Computed values

Formula & System & Theory & Remark & Average length of the bonds undergoing the stretching vibration [Å] \\
\hline
α-cristobalite SiO2(101) with a single-silanol density of 4.9 nm⁻² & band of the Si-O stretch of O bonded to Al and Si (mixed with the Al-O stretch of O bonded to Al and Si; one mode per cell) at the reacting site after the step O-SiMe3* + Al2Me6 → O-Al2Me5* + SiMe4 (earlier: SiMe3(NMe2) binds at O-H and loses NMe2 as HNMe2), simulation cell of 1.6 nm² & rev-vdW-DF2 & the product may have lower forms & 1.600 \\